Computed values

## an O vacancy in amorphous In-Ga-Mg oxide (In:Ga:Mg = 1:1:1)
HISS results
remark: a learned potential made the glass; not checked against measurements; at some sites another trap is over 1 eV lower
std. dev. of the charge-state transition level ε(+2/0) over sites: 0.36 eV
SD of the (+2/0) CTL over sites, with any downhill hop taken in both charge states: 0.27 eV
σ[ε(+2/0)] over sites, both charges kept on one site: 0.41 eV

## a-InZnO (In:Zn = 1:2), Zn atom (bonded to 4 O; 2.77 Å from the defect) at interstitial H (charge -1; as a hydroxyl; nearest metals Zn at 2.5 Å, Zn at 2.6 Å, Zn at 2.6 Å, In at 2.7 Å and In at 2.7 Å)
LAK on r²SCAN geometries results
remark: such values missed their lab check; a learned potential made the glass; it may ionize in a larger cell; metals trap two of the electrons, and in HSE06 such forms are almost never as stable as charge +1; includes a lasting rearrangement of the glass
⁶⁷Zn quadrupolar coupling constant C_Q: 16.8 MHz

## α-Al₂O₃(0001) hydroxylated to 15.3 bridging OH/nm², reaction O-H* + AlHMe2 → O-AlMe2* + H2 (first ligand exchange), 1.37 nm² supercell
RPBE//r²SCAN+rVV10 results
remark: r2SCAN+rVV10 missed its lab check on barriers; a higher saddle may lie on the way; other bonds change too
intrinsic activation energy (adsorbed state to transition state): 0.43 eV
transition-state energy relative to the separated reactants: -0.29 eV
E(TS) − E(adsorbed products): 0.80 eV

## GaInO₄Zn [#160], point defect Ge_Ga, modeled as ordered, q = +1 defects at 1E20/cm³, no phonon scattering by electrons or holes
PBEsol (partly with r²SCAN force constants) + T-matrix and Boltzmann transport results
remark: the same calculation in r2SCAN missed its lab check on dopants that give free carriers; the real, disordered material conducts heat much less well
average mass-only phonon-defect scattering rate at 1.5 THz: 0.0011 ns⁻¹

## HfO₄Zr [#7], W_Hf-Hᵢ, polar orthorhombic phase, Hf and Zr in alternate (001) planes, charge +1, spin 1, about C1 symmetry, nucleus: Hf with 7 O at 2.04 to 2.26 Å, 3.48 Å from the atom with the most spin
DD-PBE0 on HSE06 geometries results
net spin within the atom's Voronoi cell: 0.004 electrons

## P21/c monoclinic phase of ZrO₂ with Si dopants on 6.25% of cation sites and Ti co-dopants on 6.25%, fully relaxed, single Zr₂₈Si₂Ti₂O₆₄ SQS
HSE06 on r²SCAN+rVV10 geometries results
remark: not checked against measurements; the monoclinic phase is strongly distorted
calculated Eg (counting any defect levels): 4.74 eV

## AlN(101̄0) passivated with NH₂ on Al and H on N, one on each top-layer atom, reaction N-H* + N-Ta(NH2)4* → (N)2Ta(NH2)3* + NH3 (condensation; following N-H* + TaCl5 → N-TaCl4* + HCl and then N-TaCl4* + NH3 → N-TaCl3(NH2)* + HCl and then N-TaCl3(NH2)* + NH3 → N-TaCl2(NH2)2* + HCl and then N-TaCl2(NH2)2* + NH3 → N-TaCl(NH2)3* + HCl and then N-TaCl(NH2)3* + NH3 → N-Ta(NH2)4* + HCl; the grafted Ta is bonded to one N of the surface), 0.93 nm² surface cell
HSE06-D3(BJ)//r²SCAN+rVV10 results
remark: not checked against measurements; a surface group had already gained or lost an atom, unlike in the equation; the initial surface has a lower form; the starting fragment isn't quite the equation's
overall reaction energy, products separated: 0.99 eV
reaction energy to the separated products at the best site found: 0.09 eV
pre-desorption reaction energy (to adsorbed products): 0.01 eV

## interstitial H near SiO₂ on polar Al₀.₂₅Ga₀.₇₅N faces, 2.4 Å into the amorphous SiO2 from interface 1, the metal face, (0001), of Al0.25Ga0.75N against SiO2, bonded to 1 O at charge +1, bonded to 1 Al + 1 Si at charge -1, Fermi level at the VBM of Al0.25Ga0.75N, against H2 molecules
HISS results
remark: one site in one model; the H stays a proton, with its electrons on the stack's own atoms; not checked against measurements
formation energy, charge state 0: 1.19 eV